Calculated properties

* a free-standing (-111) film of 8 cation layers cut from monoclinic (P21/c) Hf0.5Zr0.5O2, Hf and Zr in alternate planes, bare: r2SCAN+rVV10 (remark: not checked against measurements) surface energy (mean of both faces) 1.43 J/m2, energy relative to the bulk monoclinic (P21/c) phase 245.0 meV per cation, magnitude of the difference between its faces' vacuum levels 0.03 eV
* clean Si(001)-(2×1) surface, neutral N atom on Si's site, in-plane supercell area 2.36 nm²: r2SCAN+rVV10 (remark: this method missed its lab check; includes a rearrangement of the surface) segregation energy from the ninth atomic layer to the top atomic layer (negative if favourable) -2.42 eV, segregation energy from the ninth atomic layer to the third atomic layer (between the dimer rows) (negative if favourable) 0.11 eV, segregation energy from the ninth atomic layer to the third atomic layer (under a dimer row) (negative if favourable) -1.41 eV, segregation energy from the ninth atomic layer to the fourth atomic layer (between the dimer rows) (negative if favourable) 0.06 eV, segregation energy from the ninth atomic layer to the fourth atomic layer (under a dimer row) (negative if favourable) -1.66 eV, segregation energy from the ninth atomic layer to the sixth atomic layer (negative if favourable) 0.05 eV
* atomic silicon on Ta(110), silicon in the energetically favored site, area density 1.6 nm⁻²: rev-vdW-DF2 largest displacement of a host atom 0.19 Å, strain energy of the host lattice 0.26 eV
* bare Cu(111) slab, reaction Hf(NEtMe)4 → Hf(NEtMe)3* + NEtMe* (Hf(NEtMe)4 = tetrakis(ethylmethylamido)hafnium) at a full inhibitor layer of pyridine (bound by pyridine → C5H4N* + ½ H2; 4.7 per nm²), 1.48 nm² surface unit cell, gas-phase pressure of 10 Pa: transition-state theory on r2SCAN+rVV10 (remark: not checked against measurements; a surface atom is drawn up, over an unknown barrier; from a constrained structure, not a true saddle; the final products' energy is unknown; with estimated vibrations) log10 of the net rate per site in s⁻¹, ignoring competing reactions (150 °C) -42.4, log10 of the net rate per site in s⁻¹, ignoring competing reactions (250 °C) -35.4, log10 of the net rate per site in s⁻¹, ignoring competing reactions (350 °C) -30.6
* polar orthorhombic (Pca21) HfO2 with Sc on 6.25% of the cation sites and compensating vacancies on 1.56% of the O sites, (111) film at +1% biaxial strain, one quasi-random Hf30Sc2O63 cell, single domain, axis 1 the long one and 3 along the polarization as counted from fluorite: DFT-LDA (remark: not checked against measurements) elastic constant C44 86 GPa, elastic constant C55 86 GPa, elastic constant C66 124 GPa
* interstitial H near the interface of Hf₀.₅Zr₀.₅O₂/SiO₂ on Si(001), 2.0 Å into the amorphous Hf0.5Zr0.5O2 from interface 3, the second interface of SiO2 with Hf0.5Zr0.5O2, bonded to 1 O at charge +1, bonded to 1 Hf + 1 Zr at charge -1: TASK (remark: one site in one model; shallow levels aren't counted; its depth differs with its charge) stable charge with the Fermi level at the VBM of Si 1 e, stable charge with the Fermi level at the CBM of Si -1 e
* protolysis reaction WF₆(g) + HN(CH₃)₂(g) → W(N(CH₃)₂)F₅(g) + HF(g): PBE0-D3(BJ)//ωB97X-D3(BJ) (remark: the same calculation in ωB97M-V missed its lab check on transition metals' reaction enthalpies) reaction enthalpy at 298 K 12.5 kJ/mol
* AlN (wurtzite), Hf content 6.25% of cation sites, compensating cation vacancies 2.08% of cation sites, (0001) film, εxx = εyy = +2%, single SQS cell (Al₄₄Hf₃N₄₈): r2SCAN+rVV10 mean Bader charge of Al 2.50 e, mean Bader charge of Hf 2.36 e, mean Bader charge of N -2.44 e
* monoclinic CuAl (space group No. 12), Mg on the Al site (Mg_{Al}), Al site, Wyckoff position 2d, β = 125°: r2SCAN + defect scattering theory (remark: not checked against measurements) residual resistivity in the dilute limit (averaged over directions) 2.01 μΩ cm per at.%, residual resistivity in the dilute limit (along a) 2.54 μΩ cm per at.%, residual resistivity in the dilute limit (along b) 1.50 μΩ cm per at.%, residual resistivity in the dilute limit (along c) 2.00 μΩ cm per at.%
* gas-phase reaction TaF4(OEt) → TaF4(OH) + C2H4: r2SCAN-D4//PBE0-D3(BJ) (remark: not checked against measurements) activation enthalpy at 298 K (one step) 207.4 kJ/mol
* amorphous phase of In-Ga-Zn-O with 1:3:6 cation stoichiometry, Ga atom (bonded to 4 O; 2.70 Å from the defect) at interstitial H (charge -1; as H on metal; nearest metals Ga at 1.6 Å, Zn at 1.9 Å, Zn at 2.6 Å, Ga at 2.7 Å and Ga at 3.1 Å): HSE06 on r2SCAN geometries (remark: such values missed their lab check; a learned potential made the glass; usually not the lowest form at this charge) quadrupole coupling C_Q of ⁷¹Ga -10.7 MHz
* Si(CH₃)₂(NH₂)(NHSiH₃) + H₃PO₄ → Si(CH₃)₂(NH₂)(OP(O)(OH)₂) + SiH₃(NH₂) in water, solutes in molecular (undissociated) form, 1 M in pure water, implicit solvation only: ωB97M-V/SMD//B3LYP-D4 (remark: checked against only a few measurements) Gibbs energy of reaction at 25 °C -75.4 kJ/mol, electronic energy of reaction -90.4 kJ/mol
* solid W(C3H6N2)(CO)5 (C3H6N2 has SMILES [C-]1=[NH+]CCN1), crystal of discrete molecules packed in P1̄, 2 f.u. in the primitive cell: rev-vdW-DF2 (remark: this method missed its lab check on differences between like compounds; probably too high, as the crystal has no thermal expansion or disorder; a very soft mode may overstate the entropy and pressure) sublimation entropy at 298 K and 1 bar 238 J/(mol K)
* gaseous MoCl3(PMe3)2⁺, triplet, cation of: trichlorobis(trimethylphosphine)molybdenum: PBE0-D3(BJ)//ωB97X-D3(BJ) (remark: the singlet is spin-contaminated, so the true gap is probably about twice this) electronic energy of the singlet relative to the triplet 0.35 eV
* V_N defect in the vicinity of the interface between hBN and the MoS₂ monolayer, 1.8 Å into the h-BN from interface 1, at a site bonded to 3 B, Fermi level at the VBM of monolayer MoS2, against N2 molecules: HSE06+D3(BJ) (remark: one site in one model; not converged with the cell's size; not checked against measurements) formation energy (charge +1) 5.38 eV
* the aqueous cleavage of the Ge-O bond of GeCl3-OGeH3 (a cluster model of GeO2) by F⁻, 3 further explicit waters, etchant at 1 mol/L, associative path: ωB97M-V/C-PCM//B3LYP-D4 (remark: this method missed its lab check; the change with temperature is unreliable; rough, as its top isn't a saddle) log10 of the Eyring rate per bond in s⁻¹ (80 °C, 1 mol/L of etchant) 4.0
* rhombohedral IGZO (ZnInGaO₄) (space group No. 160), Ta on the Zn site (Ta_{Zn}), ordered structure, charge state +3, phonon-carrier scattering neglected, directionally averaged: HSE06 (partly with r2SCAN force constants) + T-matrix and Boltzmann transport (remark: the same calculation in r2SCAN missed its lab check on dopants that give free carriers; the defect's scattering is probably a little low; the real, disordered material conducts heat much less well) lattice thermal conductivity at 300 K (1e17 defects/cm³) 25.4 W/(m K), lattice thermal conductivity at 300 K (1e18 defects/cm³) 25.1 W/(m K), lattice thermal conductivity at 300 K (1e19 defects/cm³) 23.3 W/(m K), lattice thermal conductivity at 300 K (1e20 defects/cm³) 16.7 W/(m K), lattice thermal conductivity at 300 K (1e21 defects/cm³) 8.35 W/(m K)
* Si0.5Ge0.5(100)-(2×1), with one H on each dimer atom, band of the skeletal bend at Mo bonded to Cl, two O and Si (mixed with the Mo-Cl stretch of Cl bonded to Mo; one mode per cell) at the reacting site after the step Si-H* + MoO2Cl2 → Si-MoO2Cl* + HCl, 1.2 nm² cell: GGA-PBEsol (remark: not checked against measurements; one random arrangement of the alloy; the product may have lower forms) infrared intensity (per cell, field normal to the surface) 0.0 km/mol
* NiSi(111) slab with one H atom substituted at the Si site 4.9 Å below its Ni/Si-terminated surface, axes b < a < c, H sits at the side of the vacancy, whose formation is included: rev-vdW-DF2 (remark: this method missed its lab check on pure metals) substitution energy (H taken from gaseous ½ H2, Si returned to solid Si) 1.67 eV
* adatom of H on free-standing monolayer WS2 (2H) under 2% biaxial tension: r2SCAN+rVV10+SOC (remark: such values missed their lab check) transition level above valence band (0/-1) 1.66 eV, transition level below conduction band (0/-1) -0.23 eV, transition level relative to the vacuum level (0/-1) -4.13 eV
* gas-phase dissociative ionization e⁻ + MeNHNH2 → CH3NHNH⁺ + H + 2 e⁻, parent molecule: methylhydrazine: B2GP-PLYP-D3(BJ)//ωB97X-D3(BJ) (remark: this method's mean absolute error is over its lab check's limit) thermochemical threshold energy at 0 K 10.31 eV
* COH(a) → CO(a) + H(a) on the Si-terminated (111) face of NiSi₂: r2SCAN+rVV10//rev-vdW-DF2 (remark: the same calculation in rev-vdW-DF2 missed its lab check) activation barrier from the adsorbed reactant 0.57 eV
* hexagonal carbon (C) (space group No. 194), layered graphitic form, fully relaxed shear deformation on the (0001)[11̄00] slip system: r2SCAN+rVV10 (remark: so low a stress is rough, and there may be a later peak) true shear stress (at 1.4% shear strain) 0.06 GPa, true shear stress (at 3.5% shear strain) 0.15 GPa, true shear stress (at 5.2% shear strain) 0.22 GPa, true shear stress (at 6.1% shear strain) 0.25 GPa, true shear stress (at 6.6% shear strain) 0.26 GPa
* amorphous In-Ga-Zn oxide (In:Ga:Zn = 2:1:1), O atom (bonded to 2 In and 2 Zn; 3.61 Å from the defect) at interstitial H (charge -1; as H on metal; nearest metals Zn at 1.7 Å, In at 1.9 Å, In at 2.6 Å, Zn at 2.7 Å and In at 3.0 Å): HSE06 on r2SCAN geometries (remark: such values missed their lab check; a learned potential made the glass; usually not the lowest form at this charge) quadrupole coupling C_Q of ¹⁷O 3.30 MHz
* trigonal tantalum heminitride (Ta₂N) (space group No. 162), Mo diffusion by exchange with a vacancy, occupying the Ta lattice site, associated with a missing Ta atom: r²SCAN Bader charge of Mo (at the transition state) 0.33 e, magnetic moment of Mo (at the transition state) 0.0 μB, relaxation volume (at the transition state) -2.1 Å³, shortest Mo-N distance (at the transition state) 2.11 Å, shortest Mo-Ta distance (at the transition state) 2.66 Å
* rhombohedral nickelous oxide (NiO) (space group No. 166): r2SCAN+rVV10//rev-vdW-DF2 (remark: not checked against measurements; open d shells are described poorly without a U) harmonic free energy of formation at 200 °C (from solid Ni and O2 gas at 1 bar) -1.041 eV/atom, harmonic free energy of formation at 300 °C (from solid Ni and O2 gas at 1 bar) -0.997 eV/atom, harmonic free energy of formation at 400 °C (from solid Ni and O2 gas at 1 bar) -0.954 eV/atom
* amorphous ternary oxide containing indium and gallium in a mole ratio of 3 to 1, O atom (bonded to 2 In and 1 Ga at 1.84 to 2.17 Å), no defects, quench #1: HSE06 on r2SCAN geometries (remark: such values missed their lab check; a learned potential made the glass) quadrupole coupling C_Q of ¹⁷O 5.29 MHz
* the gas-phase dissociation SnCl2(NEtMe)⁺ → SnCl(NEtMe)⁺ + Cl: ωB97M-V//ωB97X-D3(BJ) (remark: not checked against measurements; the ion is at best metastable) dissociation energy at 0 K 2.10 eV
* Cu at the Σ11 (113)[11̄0] symmetric tilt grain boundary of fcc Rh, most compressed Rh substitutional site, solute coverage 1/0.84 nm⁻²: r²SCAN (remark: this method missed its lab check) segregation energy from a substitutional site in bulk Rh (negative if bound) -0.06 eV
* gas-phase reaction As(nPr)3 → As(nPr)2 + nPr: CCSD(T)//PBE0-D3(BJ) bond dissociation enthalpy at 298 K 266.9 kJ/mol
* inelastic electron–S₂F₂ collision yielding the cation SF⁺ and the anion SF⁻ in the gas phase, parent molecule: disulfur difluoride: r2SCAN-D4//ωB97X-D3(BJ) (remark: not checked against measurements) thermochemical threshold energy at 0 K 11.43 eV
* electron-impact ion-pair formation from gas-phase AgCl(N₂) producing AgCl⁻ and N₂⁺: PBE0-D3(BJ)//ωB97X-D3(BJ) (remark: not checked against measurements) thermochemical threshold energy at 0 K 14.72 eV